r2SCAN, from the optical spectrum gives PdAsSe (space group P213) an ω_p,intra of 3.56 eV. PBE gives Li8OF3 (space group No. 166) an E_form of -1.85 eV atom⁻¹. r2SCAN+rVV10 gives WLuSe2Br3 (space group No. 143) a net magnetization of 0.00 μ_B/atom. rev-vdW-DF2 gives In2Mg3As4 (space group No. 111) an atomic volume of 26.4 A^3/atom. linear response in PBEsol predicts that NaAlGe (space group P4/nmm) has an electron-phonon coupling constant λ of 0.39. r2SCAN predicts that rock-salt CoO has a net magnetization of 0.00 μ_B/atom. r2SCAN gives Cd2KAs2 (space group No. 139) a spin polarization P of the electric current (P < 0 for minority spin) of 0.0 %, a minimum directional plasma frequency of 2.35 eV, a ħω_p (largest principal component) of 4.01 eV, a ρ_0λ of 25.7 10⁻¹⁶ Ω m², a ρ_0λ along the optimal transport axis of 15.2 10⁻¹⁶ Ω m² and a resistivity × electron MFP, worst axis of 39.1 10⁻¹⁶ Ω m². r2SCAN predicts that SnNi3NaS2 (space group No. 166) has a calculated density of 5.12 g/cm^3, an atomization energy per atom of 3.96 eV atom⁻¹ and a N(E_F) of 0.231 per eV per atom. r2SCAN+rVV10 with independent particles and G0W0's gap predicts that NaBa3SnSb (space group Pmn21) (gap: G0W0, wavelength: 1064, thickness: 500) has a spread of the absorption onset energy E_onset between polarisations of 0.65 eV, an α(1064 nm) of 2.65 per μm, a theoretical maximum solar cell efficiency for a film 500 nm thick of 19.8 % and an IPA optical dielectric constant of 11.75. PBEsol predicts that VHf2LiN4 (space group No. 119) has an atomic volume of 10.1 A^3/atom. r2SCAN predicts that Lu2IrPd (space group I4/mmm) has a room-temperature resistivity of 6.4 micro-ohm cm. r2SCAN+rVV10 gives TlI (space group No. 194) a calculated density of 6.51 g/cm^3, a formation energy ΔE_cp relative to the most competing phases of 23 meV atom⁻¹ and an atomization energy per atom of 2.58 eV atom⁻¹. Experiment gives TlI (Cmcm) a cohesive energy of 2.1 eV per atom. Experiment gives TlI (yellow rhombic, Cmcm) a density of 7.1 g/cm³. r2SCAN+rVV10 gives PtBa2 (space group No. 166) a calculated density of 5.86 g/cm^3, a formation energy ΔE_cp relative to the most competing phases of -19 meV atom⁻¹, an atomization energy per atom of 4.19 eV atom⁻¹ and a N(E_F) of 0.44 per eV per atom. r2SCAN+rVV10 predicts that AgTlSe (space group No. 62) has a calculated density of 8.99 g/cm^3 and an atomization energy per atom of 3.05 eV atom⁻¹. Experiment gives it a density of 8.93 g/cm³ (TiNiSi type, X-ray diffraction). Boltzmann equation in PET-OMAD, on a structure that the potential relaxed and DFT didn't predicts that HfSeS (space group No. 164) (temperature: 300) has a coherence (tunnelling) conductivity normalised to total κ_L at 300 K (BTE, MLIP force constants) of 1 %, a fractional four-phonon scattering rate Γ_4/Γ_tot of heat-carrying phonons at 300 K from the Boltzmann transport equation (BTE) using an ML interatomic potential of 8 % and a phonon mean-free-path at a normalised accumulated thermal conductivity of 0.5 at 300 K (Peierls–Boltzmann equation, ML interatomic potential) of 50.3 nm. r2SCAN predicts that YbCa3S4 (space group No. 221) has an atomic volume of 22.8 A^3/atom. r2SCAN+rVV10 gives MgS2C2N2 (space group No. 12) an E_form of -0.30 eV atom⁻¹. r2SCAN gives GaPd2Sc (space group No. 225) a calculated density of 8.55 g/cm^3, a formation energy ΔE_cp relative to the most competing phases of -12 meV atom⁻¹, an atomization energy per atom of 4.65 eV atom⁻¹ and a N(E_F) of 0.47 per eV per atom. PBE gives Pt3SrAs (space group No. 99) an E_form of -0.70 eV atom⁻¹. phonons alone in PBEsol, at 300 K gives HfSe (space group No. 194) an electron mean free path at 300 K of 11.8 nm. r2SCAN gives SnIrTh (space group No. 189) a calculated density of 13.24 g/cm^3, a formation energy ΔE_cp relative to the most competing phases of -132 meV atom⁻¹, an atomization energy per atom of 6.41 eV atom⁻¹ and a N(E_F) of 0.22 per eV per atom. rev-vdW-DF2 gives GaInSeS (space group No. 186) a net magnetization of 0.00 μ_B/atom. HSE06 with spin-orbit coupling gives Sn3MgTe4 (space group No. 139) a HSE06 band gap including spin–orbit coupling of 0.00 eV, a signed inversion gap at the HSE06 level (positive if normal, negative if inverted) of -0.09 eV and a HSE06 topological band gap of 0.00 eV. r2SCAN's bands fitted to HSE06's (with spin-orbit coupling) predicts that TaTiInO6 (space group No. 7) has an E_g used (HSE06+SOC) of 4.87 eV. r2SCAN+rVV10 predicts that LuBr2 (space group No. 164) has an atomic volume of 27.0 A^3/atom. r2SCAN gives Al8W2Ta (space group No. 12) a net magnetization of 0.00 μ_B/atom. HSE06 predicts that Ga2CuSi2As5 (space group No. 5) has an atomic volume of 21.5 A^3/atom. HSE06 gives RbGeAs (space group No. 186) a calculated energy band gap of 0.62 eV. an independent-particle absorption spectrum (r2SCAN, shifted to HSE06's gap) predicts that AlInSiS4 (space group No. 43) has an optical anisotropy Δn (589 nm) of 0.085, a real refractive index (589 nm) of 2.42 and a calculated blueshift of the optical absorption onset from the electronic band gap of 0.63 eV. r2SCAN predicts that Al2ScLi (space group No. 225) has a calculated density of 2.48 g/cm^3, a formation energy ΔE_cp relative to the most competing phases of 143 meV atom⁻¹, an atomization energy per atom of 3.45 eV atom⁻¹ and a N(E_F) of 0.29 per eV per atom. r2SCAN gives Tc2TiSc (space group No. 225) a logarithmic average phonon frequency ω_log in r2SCAN of 16.2 meV, a r2SCAN London penetration depth λ_L in the clean limit of 34 nm, a coherence length ξ of the defect-free superconductor calculated with the r2SCAN functional of 97 nm, a relative spread of the superconducting gap Δ_k across the Fermi surface in r2SCAN of 26 % and a r2SCAN product λ⟨ω²⟩ of EPC constant and mean square phonon frequency of 251 meV². anisotropic Eliashberg theory in PBEsol predicts that IrMg2H4 (space group No. 12) has a superconducting transition temperature from anisotropic Eliashberg theory of 8.7 K.